Cu$_3$Pt$_5$ (P1, No. 1), neutral Pt vacancy (site 1 of 5), 24-atom cell by HSE → DOS near E$_F$ (about ±0.4 eV) 0.548 states/eV per atom
KHgSe (C2/m), (001) surface, 21.7 Å film by rSCAN → E$_{vac}$ − E$_{CBM}$ 2.47 eV
Ag$_4$Al$_5$ (C2/m, No. 12), Mg dopant on an Ag site (next to 5 Ag and 7 Al), 1 in 12 by r²SCAN → a-axis length 9.121 angstrom, lattice constant b 2.953 angstrom, c lattice constant 11.90 angstrom, mean distance between the dopant and its 12 nearest neighbours 2.890 angstrom, relative change in volume per atom 0.602 %
CFe$_2$Sc$_2$Sn$_2$ (C2/m, No. 12), (010) facet, 6.7 Å film by HSE → DOS near E$_F$ (about ±0.2 eV) 0.362 states/eV per atom, spin polarization ratio near the Fermi energy -24.83 %, maximum local spin moment 2.858 Bohr magnetons
NiCuTe (P4/nmm) by PET-OMat-S (machine-learned potential) → elastic stiffness c44 31.37 GPa, Poisson's ratio (Hill) 0.358, longitudinal wave velocity of the polycrystalline aggregate 4.000 km s⁻¹, polycrystalline transverse sound velocity 1.879 km s⁻¹, elastic-constant Debye temperature T$_D$ 249.0 K
Ag7In3 (C2/m), (110) surface, 8.1 Å film by GGA-PBEsol → E$_{vac}$ − E$_F$ 4.34 eV
Al$_2$AsGa$_3$InP$_3$Sb$_2$ (P1, No. 1) by GGA-PBEsol → cell volume per atom 24.1 A^3/atom
Hf2TiN (Immm), (010) surface, 10.2 Å film by GGA-PBEsol → surface energy γ 2.07 J/m^2
Se$_{10}$Sn$_4$Ta (P$\bar{3}$m1, No. 164), Bi dopant on a Sn site (site 2 of 2), 1 in 12 by r2SCAN+D3(BJ) → a-axis length 3.773 angstrom, c lattice constant 31.19 angstrom, mean distance between the dopant and its 6 nearest neighbours 2.833 angstrom, relative change in volume per atom 0.763 %
CdHg$_2$S$_4$Zn (I$\bar{4}$2m, No. 121) by GGA-PBEsol → elastic stiffness c13 57.31 GPa, elastic stiffness c33 78.55 GPa, elastic stiffness c44 28.80 GPa, Poisson's ratio (Hill) 0.362, longitudinal wave velocity of the polycrystalline aggregate 3.820 km s⁻¹, polycrystalline transverse sound velocity 1.778 km s⁻¹
AgMgSn (I4/mmm, No. 139), Au dopant on an Ag site, 1 in 10 by r2SCAN+rVV10 → DOS near E$_F$ (about ±0.4 eV) 0.334 states/eV per atom
In$_2$PSb (I$\bar{4}$2d, No. 122), (110) facet, 4.4 Å film by rMS-RPBEl → E$_{vac}$ − E$_{CBM}$ 3.40 eV
AlMn$_3$ (Pm$\bar{3}$m, No. 221) by GGA-PBEsol → total magnetic moment per atom 1.13 μB/atom
PdSn$_2$SrZn (P4/nmm, No. 129), (100) facet, 9.1 Å film by r²SCAN → calculated band gap 0.00 eV
monoclinic InO$_4$V (C2/m, No. 12), Cd dopant on an In site (site 1 of 2), 1 in 4 by HSE → calculated widest DOS gap near the Fermi level E$_F$ 2.262 eV, calculated occupied-unoccupied gap 2.145 eV, total magnetization of the cell 1 Bohr magnetons, maximum local spin moment 0.409 Bohr magnetons
rutile VO2 (P42/mnm), Ge substituting for O, 1 in 16 by r²SCAN → a-axis length 4.650 angstrom, c lattice constant 2.913 angstrom, mean distance between the dopant and its 3 nearest neighbours 1.855 angstrom, relative change in volume per atom 7.987 %
C$_6$Mo$_3$Si$_2$Ti (P3m1, No. 156) by v2-sregTM → DOS near E$_F$ (about ±0.4 eV) 0.432 states/eV per atom
BaVS3, (110) film, about 11 Å thick, with Te for the outermost S by GGA-PBEsol → calculated band gap 0.00 eV
ordered Rb₀.₅K₀.₅AgCl₃ (P1̄, no. 2) by r²SCAN → formation energy -1.22 eV per atom
At$_6$VZr (P$\bar{3}$1m, No. 162) by r2SCAN+rVV10 → calculated widest DOS gap near the Fermi level E$_F$ 0.694 eV, calculated occupied-unoccupied gap 0.694 eV
CSi$_9$Sn$_4$ (Cm, No. 8) by r²SCAN → mean interatomic distance between tin and its 4 nearest neighbouring atoms 2.641 angstrom
Cl$_5$Fr$_2$OTa (I4mm, No. 107), Br dopant on a Cl site (site 2 of 2), 1 in 20 by HSE → a-axis length 7.322 angstrom, c lattice constant 11.26 angstrom, mean dopant–nearest-neighbour distance 2.582 angstrom, relative change in volume per atom 0.490 %
Li2RaGeSe4 (I-42m), (100) surface, 3.5 Å film by r²SCAN → E$_{vac}$ − E$_{CBM}$ 3.63 eV
AgLa$_2$P$_4$Pd$_3$ (C222, No. 21) by r²SCAN → DOS near E$_F$ (about ±0.4 eV) 0.322 states/eV per atom
Ti7WCu8 (Amm2), neutral Ti vacancy (site 2 of 5), 32-atom cell by HSE → DOS near E$_F$ (about ±0.4 eV) 0.514 states/eV per atom
MnTi$_4$Zr (C2/m, No. 12), (110) facet, 7.8 Å film by r²SCAN → nearest-neighbor distance averaged over all atoms 2.436 angstrom, separation of the film's two opposite outermost atomic planes 6.162 angstrom, minimum nearest-neighbour distance 2.214 angstrom
CaGa$_5$Sc$_4$ (P4/mmm, No. 123), (110) facet, 9.5 Å film by HSE → DOS near E$_F$ (about ±0.2 eV) 0.376 states/eV per atom
Ge$_2$In$_3$La$_3$Ni (P$\bar{6}$2m, No. 189), (10$\bar{1}$0) facet, 6.5 Å film by GGA-PBEsol → E$_{vac}$ − E$_F$ 3.11 eV
Al$_3$BaZn (I4mm, No. 107), Sn dopant on an Al site (5-fold site), 1 in 15 by r²SCAN → DOS near E$_F$ (about ±0.4 eV) 0.316 states/eV per atom
FePd$_3$ (P6$_3$/mmc, No. 194), neutral B interstitial defect, 24-atom cell, Fe-rich by GGA-PBEsol → energy of formation 0.15 eV
Ga$_6$Ir$_4$Y, film with its surfaces parallel to the (001) planes, about 9 Å thick (on the ordered crystal's own axes), with Ge for the outermost Ga by HSE → calculated band gap 0.00 eV
Ag2Ga2SSe3 (C2), (100) surface, 10.9 Å film by rev-vdW-DF2 (remark: doubtful: it includes the strain energy of another functional's geometry) → surface energy γ 0.73 J/m^2